{"compound": "e + BiOCl → Cl + BiO+ + 2e (dissociative ionization, gas phase)", "method": "r2SCAN-D4//ωB97X-D3(BJ)", "remark": "not checked against measurements", "thermochemical reaction threshold ΔE(0 K) [eV]": 11.25}